Calculations on a Mg-for-B substitution in zincblende BP (F$\bar{4}$3m, No. 216) (charge -1, defect conc. 1E20 cm-3, w/o free-carrier scattering) with r2SCAN + T-matrix and Boltzmann transport (remark: this method missed its lab check on dopants that give free carriers) yield an average phonon-defect scattering rate at 1.5 THz due to force-constant changes only of 0.14 ns⁻¹, an average phonon-defect scattering rate at 2 THz due to force-constant changes only of 0.45 ns⁻¹, an average phonon-defect scattering rate at 3 THz due to force-constant changes only of 2.7 ns⁻¹, an average phonon-defect scattering rate at 4 THz due to force-constant changes only of 15 ns⁻¹, an average phonon-defect scattering rate at 6 THz due to force-constant changes only of 130 ns⁻¹ and an average phonon-defect scattering rate at 8 THz due to force-constant changes only of 160 ns⁻¹.

With PBEsol (partly with r2SCAN force constants) + T-matrix and Boltzmann transport, we obtain for a N-for-O substitution in beta-Ga$_{2}$O$_{3}$ (1×10²⁰ cm⁻³ defects in charge state -1 on the threefold O site adjoining two tetrahedrally coordinated Ga, excluding scattering by free carriers) (remark: the same calculation in r2SCAN missed its lab check on dopants that give free carriers; the defect's scattering is probably a little low) an average phonon-defect scattering rate at 1.5 THz due to force-constant changes only of 0.28 ns⁻¹, an average phonon-defect scattering rate at 2 THz due to force-constant changes only of 1.5 ns⁻¹, an average phonon-defect scattering rate at 3 THz due to force-constant changes only of 4.8 ns⁻¹, an average phonon-defect scattering rate at 4 THz due to force-constant changes only of 22 ns⁻¹ and an average phonon-defect scattering rate at 6 THz due to force-constant changes only of 28 ns⁻¹.

Calculations on a Zr-for-C substitution in 4H-SiC (P6$_{3}$mc, No. 186) (4H crystal with 1E20 cm-3 defects of charge +1 and spin 2S = 1, Zr sitting off the k-type C lattice site, carrier-phonon scattering omitted) with HSE06 (partly with r2SCAN force constants) + T-matrix and Boltzmann transport (remark: the same calculation in r2SCAN missed its lab check on dopants that give free carriers; the defect's scattering is probably a little low; leaves out scattering by the defect's spin or reorientation; from a small supercell, whose images affect the defect strongly) yield an average phonon-defect scattering rate at 2 THz due to force-constant changes only of 0.32 ns⁻¹, an average phonon-defect scattering rate at 3 THz due to force-constant changes only of 1.7 ns⁻¹, an average phonon-defect scattering rate at 4 THz due to force-constant changes only of 5.9 ns⁻¹, an average phonon-defect scattering rate at 6 THz due to force-constant changes only of 71 ns⁻¹, an average phonon-defect scattering rate at 8 THz due to force-constant changes only of 230 ns⁻¹ and an average phonon-defect scattering rate at 12 THz due to force-constant changes only of 230 ns⁻¹.

Calculations on substitutional O in Si (charge state 0, off-center O resembling a vacancy-interstitial pair, defect density 1e20 cm⁻³) with r2SCAN + T-matrix and Boltzmann transport (remark: this method missed its lab check) yield an average phonon-defect scattering rate at 1 THz due to force-constant changes only of 0.90 ns⁻¹, an average phonon-defect scattering rate at 1.5 THz due to force-constant changes only of 9.8 ns⁻¹, an average phonon-defect scattering rate at 2 THz due to force-constant changes only of 190 ns⁻¹, an average phonon-defect scattering rate at 3 THz due to force-constant changes only of 99 ns⁻¹, an average phonon-defect scattering rate at 4 THz due to force-constant changes only of 130 ns⁻¹ and an average phonon-defect scattering rate at 6 THz due to force-constant changes only of 150 ns⁻¹.

Calculations on Sn on Zn's site in wurtzite ZnO (P63mc) (charge +2, no free-carrier scattering, 1e20 defects/cm³) with r2SCAN + T-matrix and Boltzmann transport (remark: this method missed its lab check on dopants that give free carriers; the defect's scattering is probably a little low; the change in the bonds probably reaches beyond the atoms calculated) yield an average phonon-defect scattering rate at 1.5 THz due to force-constant changes only of 2.8 ns⁻¹, an average phonon-defect scattering rate at 2 THz due to force-constant changes only of 12 ns⁻¹, an average phonon-defect scattering rate at 3 THz due to force-constant changes only of 41 ns⁻¹ and an average phonon-defect scattering rate at 4 THz due to force-constant changes only of 34 ns⁻¹.

Calculations on a Be-for-In substitution in InP (charge -1, defect conc. 1E20 cm-3, w/o free-carrier scattering) with PBEsol (partly with r2SCAN force constants) + T-matrix and Boltzmann transport (remark: the same calculation in r2SCAN missed its lab check on dopants that give free carriers; the defect's scattering is probably a little low) yield an average phonon-defect scattering rate at 0.5 THz due to force-constant changes only of 0.015 ns⁻¹, an average phonon-defect scattering rate at 1 THz due to force-constant changes only of 0.49 ns⁻¹, an average phonon-defect scattering rate at 1.5 THz due to force-constant changes only of 6.6 ns⁻¹, an average phonon-defect scattering rate at 2 THz due to force-constant changes only of 49 ns⁻¹ and an average phonon-defect scattering rate at 3 THz due to force-constant changes only of 16 ns⁻¹.

With HSE06 (partly with r2SCAN force constants) + T-matrix and Boltzmann transport, we obtain for P in an interstitial position in MgO (charge +3, defect conc. 1E20 cm-3, w/o free-carrier scattering) (remark: the same calculation in r2SCAN missed its lab check on dopants that give free carriers; the defect's scattering is probably a little low) an average phonon-defect scattering rate at 2 THz due to force-constant changes only of 20 ns⁻¹, an average phonon-defect scattering rate at 3 THz due to force-constant changes only of 110 ns⁻¹, an average phonon-defect scattering rate at 4 THz due to force-constant changes only of 240 ns⁻¹, an average phonon-defect scattering rate at 6 THz due to force-constant changes only of 400 ns⁻¹, an average phonon-defect scattering rate at 8 THz due to force-constant changes only of 330 ns⁻¹ and an average phonon-defect scattering rate at 12 THz due to force-constant changes only of 340 ns⁻¹.

Calculations on a Hf-for-Ga substitution in GaN (charge +1, defect conc. 1E20 cm-3, w/o free-carrier scattering) with PBEsol (partly with r2SCAN force constants) + T-matrix and Boltzmann transport (remark: the same calculation in r2SCAN missed its lab check on dopants that give free carriers; the defect's scattering is probably a little low; from a small supercell, whose images affect the defect strongly) yield an average phonon-defect scattering rate at 1 THz due to force-constant changes only of 0.077 ns⁻¹, an average phonon-defect scattering rate at 1.5 THz due to force-constant changes only of 0.40 ns⁻¹, an average phonon-defect scattering rate at 2 THz due to force-constant changes only of 1.3 ns⁻¹, an average phonon-defect scattering rate at 3 THz due to force-constant changes only of 7.9 ns⁻¹, an average phonon-defect scattering rate at 4 THz due to force-constant changes only of 29 ns⁻¹ and an average phonon-defect scattering rate at 6 THz due to force-constant changes only of 12 ns⁻¹.

Calculations on a Ru-for-Al substitution in AlN (charge +1, defect conc. 1E20 cm-3, w/o free-carrier scattering) with r2SCAN + T-matrix and Boltzmann transport (remark: this method missed its lab check on dopants that give free carriers; the defect's scattering is probably a little low) yield an average phonon-defect scattering rate at 2 THz due to force-constant changes only of 0.44 ns⁻¹, an average phonon-defect scattering rate at 3 THz due to force-constant changes only of 3.5 ns⁻¹, an average phonon-defect scattering rate at 4 THz due to force-constant changes only of 38 ns⁻¹, an average phonon-defect scattering rate at 6 THz due to force-constant changes only of 60 ns⁻¹, an average phonon-defect scattering rate at 8 THz due to force-constant changes only of 75 ns⁻¹ and an average phonon-defect scattering rate at 12 THz due to force-constant changes only of 49 ns⁻¹.

Calculations on Fe on Ga's site in zinc-blende GaAs (F-43m) (neutral, 5 unpaired electrons, 1e20 defects/cm³) with PBEsol (partly with r2SCAN force constants) + T-matrix and Boltzmann transport (remark: the same calculation in r2SCAN missed its lab check; leaves out scattering by the defect's spin or reorientation; the change in the bonds probably reaches beyond the atoms calculated) yield an average phonon-defect scattering rate at 0.5 THz due to force-constant changes only of 0.029 ns⁻¹, an average phonon-defect scattering rate at 1 THz due to force-constant changes only of 0.59 ns⁻¹, an average phonon-defect scattering rate at 1.5 THz due to force-constant changes only of 4.3 ns⁻¹, an average phonon-defect scattering rate at 2 THz due to force-constant changes only of 16 ns⁻¹, an average phonon-defect scattering rate at 3 THz due to force-constant changes only of 30 ns⁻¹ and an average phonon-defect scattering rate at 4 THz due to force-constant changes only of 6.2 ns⁻¹.

Calculations on Na in an interstitial position in zincblende Ge$_{0.5}$Si$_{0.5}$ (ordered cell, defect charge +1, defect density 1e20 cm⁻³, scattering by free carriers not included) with r2SCAN + T-matrix and Boltzmann transport (remark: this method missed its lab check on dopants that give free carriers; the real, disordered material conducts heat much less well) yield an average phonon-defect scattering rate at 0.5 THz due to force-constant changes only of 0.0027 ns⁻¹, an average phonon-defect scattering rate at 1 THz due to force-constant changes only of 0.048 ns⁻¹, an average phonon-defect scattering rate at 1.5 THz due to force-constant changes only of 0.29 ns⁻¹, an average phonon-defect scattering rate at 2 THz due to force-constant changes only of 1.3 ns⁻¹, an average phonon-defect scattering rate at 3 THz due to force-constant changes only of 32 ns⁻¹ and an average phonon-defect scattering rate at 4 THz due to force-constant changes only of 75 ns⁻¹.

Calculations on an As-for-Sb substitution in AlSb (neutral charge state, defect density 1×10²⁰ cm⁻³) with PBEsol (partly with r2SCAN force constants) + T-matrix and Boltzmann transport (remark: the same calculation in r2SCAN missed its lab check) yield an average phonon-defect scattering rate at 0.5 THz due to force-constant changes only of 0.0035 ns⁻¹, an average phonon-defect scattering rate at 1 THz due to force-constant changes only of 0.10 ns⁻¹, an average phonon-defect scattering rate at 1.5 THz due to force-constant changes only of 2.6 ns⁻¹, an average phonon-defect scattering rate at 2 THz due to force-constant changes only of 18 ns⁻¹ and an average phonon-defect scattering rate at 3 THz due to force-constant changes only of 15 ns⁻¹.

Calculations on substitutional F in cubic diamond (C) (defect charge +2, spin moment 1 μ$_{B}$, 1×10²⁰ defects per cm³, phonon-electron scattering not included) with PBEsol (partly with r2SCAN force constants) + T-matrix and Boltzmann transport (remark: the same calculation in r2SCAN missed its lab check on dopants that give free carriers; leaves out scattering by the defect's spin or reorientation; from a small supercell, whose images affect the defect strongly; rough, as a distortion around the defect is nearly unstable; rough, as it relaxed to another structure than r2SCAN's; that move may be an artifact of one k-point) yield an average phonon-defect scattering rate at 4 THz due to force-constant changes only of 1.3 ns⁻¹, an average phonon-defect scattering rate at 6 THz due to force-constant changes only of 230 ns⁻¹, an average phonon-defect scattering rate at 8 THz due to force-constant changes only of 11 ns⁻¹, an average phonon-defect scattering rate at 12 THz due to force-constant changes only of 75 ns⁻¹, an average phonon-defect scattering rate at 16 THz due to force-constant changes only of 170 ns⁻¹ and an average phonon-defect scattering rate at 24 THz due to force-constant changes only of 110 ns⁻¹.

With HSE06 (partly with r2SCAN force constants) + T-matrix and Boltzmann transport, we obtain for a Si-for-P substitution in GaP (charge -1, defect conc. 1E20 cm-3, w/o free-carrier scattering) (remark: the same calculation in r2SCAN missed its lab check on dopants that give free carriers; the defect's scattering is probably a little low) an average phonon-defect scattering rate at 0.5 THz due to force-constant changes only of 0.00077 ns⁻¹, an average phonon-defect scattering rate at 1 THz due to force-constant changes only of 0.014 ns⁻¹, an average phonon-defect scattering rate at 1.5 THz due to force-constant changes only of 0.097 ns⁻¹, an average phonon-defect scattering rate at 2 THz due to force-constant changes only of 0.58 ns⁻¹ and an average phonon-defect scattering rate at 3 THz due to force-constant changes only of 17 ns⁻¹.

With HSE06 (partly with r2SCAN force constants) + T-matrix and Boltzmann transport, we obtain for a Mg-for-In substitution in InAs (charge -1, defect conc. 1E20 cm-3, w/o free-carrier scattering) (remark: the same calculation in r2SCAN missed its lab check on dopants that give free carriers; the defect's scattering is probably a little low; the change in the bonds probably reaches beyond the atoms calculated) an average phonon-defect scattering rate at 0.5 THz due to force-constant changes only of 0.027 ns⁻¹, an average phonon-defect scattering rate at 1 THz due to force-constant changes only of 0.83 ns⁻¹, an average phonon-defect scattering rate at 1.5 THz due to force-constant changes only of 11 ns⁻¹ and an average phonon-defect scattering rate at 2 THz due to force-constant changes only of 11 ns⁻¹.

With PBEsol (partly with r2SCAN force constants) + T-matrix and Boltzmann transport, we obtain for P on Al's site in zinc-blende AlAs (F-43m) (charge +2, no free-carrier scattering, 1e20 defects/cm³) (remark: the same calculation in r2SCAN missed its lab check on dopants that give free carriers; the defect's scattering is probably a little low) an average phonon-defect scattering rate at 0.5 THz due to force-constant changes only of 0.0039 ns⁻¹, an average phonon-defect scattering rate at 1 THz due to force-constant changes only of 0.12 ns⁻¹, an average phonon-defect scattering rate at 1.5 THz due to force-constant changes only of 1.0 ns⁻¹, an average phonon-defect scattering rate at 2 THz due to force-constant changes only of 14 ns⁻¹, an average phonon-defect scattering rate at 3 THz due to force-constant changes only of 58 ns⁻¹ and an average phonon-defect scattering rate at 4 THz due to force-constant changes only of 52 ns⁻¹.

Calculations on C on O's site in bixbyite In2O3 (Ia-3) (charge -1, 1 unpaired electron, no free-carrier scattering, 1e20 defects/cm³) with r2SCAN + T-matrix and Boltzmann transport (remark: this method missed its lab check on dopants that give free carriers; the defect's scattering is probably a little low; leaves out scattering by the defect's spin or reorientation; the change in the bonds probably reaches beyond the atoms calculated) yield an average phonon-defect scattering rate at 0.5 THz due to force-constant changes only of 0.029 ns⁻¹, an average phonon-defect scattering rate at 1 THz due to force-constant changes only of 0.47 ns⁻¹, an average phonon-defect scattering rate at 1.5 THz due to force-constant changes only of 2.7 ns⁻¹, an average phonon-defect scattering rate at 2 THz due to force-constant changes only of 10 ns⁻¹, an average phonon-defect scattering rate at 3 THz due to force-constant changes only of 39 ns⁻¹ and an average phonon-defect scattering rate at 4 THz due to force-constant changes only of 41 ns⁻¹.

Calculations on a P-for-B substitution in cubic BAs (charge +2, defect conc. 1E20 cm-3, w/o free-carrier scattering) with PBEsol (partly with r2SCAN force constants) + T-matrix and Boltzmann transport (remark: the same calculation in r2SCAN missed its lab check on dopants that give free carriers; from a small supercell, whose images affect the defect strongly) yield an average phonon-defect scattering rate at 1.5 THz due to force-constant changes only of 0.056 ns⁻¹, an average phonon-defect scattering rate at 2 THz due to force-constant changes only of 0.22 ns⁻¹, an average phonon-defect scattering rate at 3 THz due to force-constant changes only of 2.0 ns⁻¹, an average phonon-defect scattering rate at 4 THz due to force-constant changes only of 26 ns⁻¹, an average phonon-defect scattering rate at 6 THz due to force-constant changes only of 28 ns⁻¹ and an average phonon-defect scattering rate at 8 THz due to force-constant changes only of 15 ns⁻¹.

Calculations on a C-for-B substitution in c-BN (charge +1, defect conc. 1E20 cm-3, w/o free-carrier scattering) with HSE06 (partly with r2SCAN force constants) + T-matrix and Boltzmann transport (remark: the same calculation in r2SCAN missed its lab check on dopants that give free carriers; the defect's scattering is probably a little low) yield an average phonon-defect scattering rate at 3 THz due to force-constant changes only of 0.0029 ns⁻¹, an average phonon-defect scattering rate at 4 THz due to force-constant changes only of 0.010 ns⁻¹, an average phonon-defect scattering rate at 6 THz due to force-constant changes only of 0.065 ns⁻¹, an average phonon-defect scattering rate at 8 THz due to force-constant changes only of 0.23 ns⁻¹, an average phonon-defect scattering rate at 12 THz due to force-constant changes only of 1.5 ns⁻¹ and an average phonon-defect scattering rate at 16 THz due to force-constant changes only of 6.8 ns⁻¹.

Calculations on an As-for-Al substitution in sapphire (Al$_{2}$O$_{3}$) (1E20 defects/cm3 of charge -2, As relaxes away from the ideal site, phonon scattering by carriers not included) with HSE06 (partly with r2SCAN force constants) + T-matrix and Boltzmann transport (remark: the same calculation in r2SCAN missed its lab check on dopants that give free carriers; the defect's scattering is probably a little low) yield an average phonon-defect scattering rate at 2 THz due to force-constant changes only of 2.6 ns⁻¹, an average phonon-defect scattering rate at 3 THz due to force-constant changes only of 16 ns⁻¹, an average phonon-defect scattering rate at 4 THz due to force-constant changes only of 110 ns⁻¹, an average phonon-defect scattering rate at 6 THz due to force-constant changes only of 280 ns⁻¹, an average phonon-defect scattering rate at 8 THz due to force-constant changes only of 240 ns⁻¹ and an average phonon-defect scattering rate at 12 THz due to force-constant changes only of 260 ns⁻¹.

With HSE06 (partly with r2SCAN force constants) + T-matrix and Boltzmann transport, we obtain for a Sc-for-Ga substitution in ZnInGaO$_{4}$ (R3m, No. 160) (ordered host, 1×10²⁰ defects per cm³ in charge state 0) (remark: the same calculation in r2SCAN missed its lab check; the real, disordered material conducts heat much less well) an average phonon-defect scattering rate at 0.5 THz due to force-constant changes only of 0.0010 ns⁻¹, an average phonon-defect scattering rate at 1 THz due to force-constant changes only of 0.017 ns⁻¹, an average phonon-defect scattering rate at 1.5 THz due to force-constant changes only of 0.096 ns⁻¹, an average phonon-defect scattering rate at 2 THz due to force-constant changes only of 0.41 ns⁻¹, an average phonon-defect scattering rate at 3 THz due to force-constant changes only of 12 ns⁻¹ and an average phonon-defect scattering rate at 4 THz due to force-constant changes only of 8.6 ns⁻¹.

Calculations on a Sn-for-Si substitution in β-Si$_{3}$N$_{4}$ (charge state -2, off-site Sn (interstitial–vacancy-like), free-carrier scattering neglected, defect concentration 1×10²⁰ cm⁻³) with HSE06 (partly with r2SCAN force constants) + T-matrix and Boltzmann transport (remark: the same calculation in r2SCAN missed its lab check on dopants that give free carriers; the defect's scattering is probably a little low; this method makes the pure crystal's conductivity far too high) yield an average phonon-defect scattering rate at 2 THz due to force-constant changes only of 1.1 ns⁻¹, an average phonon-defect scattering rate at 3 THz due to force-constant changes only of 17 ns⁻¹, an average phonon-defect scattering rate at 4 THz due to force-constant changes only of 20 ns⁻¹, an average phonon-defect scattering rate at 6 THz due to force-constant changes only of 180 ns⁻¹, an average phonon-defect scattering rate at 8 THz due to force-constant changes only of 180 ns⁻¹ and an average phonon-defect scattering rate at 12 THz due to force-constant changes only of 170 ns⁻¹.

Calculations on a Mo-for-Hf substitution in monoclinic HfO$_{2}$ (charge +2, defect conc. 1E20 cm-3, w/o free-carrier scattering) with r2SCAN + T-matrix and Boltzmann transport (remark: this method missed its lab check on dopants that give free carriers; the defect's scattering is probably a little low; the host's anharmonic force constants fit less well than usual) yield an average phonon-defect scattering rate at 1.5 THz due to force-constant changes only of 1.4 ns⁻¹, an average phonon-defect scattering rate at 2 THz due to force-constant changes only of 6.0 ns⁻¹, an average phonon-defect scattering rate at 3 THz due to force-constant changes only of 34 ns⁻¹, an average phonon-defect scattering rate at 4 THz due to force-constant changes only of 45 ns⁻¹, an average phonon-defect scattering rate at 6 THz due to force-constant changes only of 65 ns⁻¹ and an average phonon-defect scattering rate at 8 THz due to force-constant changes only of 83 ns⁻¹.

Calculations on Al on Sn's site in rutile SnO2 (P42/mnm) (charge -1, no free-carrier scattering, 1e20 defects/cm³) with HSE06 (partly with r2SCAN force constants) + T-matrix and Boltzmann transport (remark: the same calculation in r2SCAN missed its lab check on dopants that give free carriers; the defect's scattering is probably a little low) yield an average phonon-defect scattering rate at 1.5 THz due to force-constant changes only of 0.41 ns⁻¹, an average phonon-defect scattering rate at 2 THz due to force-constant changes only of 1.3 ns⁻¹, an average phonon-defect scattering rate at 3 THz due to force-constant changes only of 9.7 ns⁻¹, an average phonon-defect scattering rate at 4 THz due to force-constant changes only of 38 ns⁻¹, an average phonon-defect scattering rate at 6 THz due to force-constant changes only of 44 ns⁻¹ and an average phonon-defect scattering rate at 8 THz due to force-constant changes only of 83 ns⁻¹.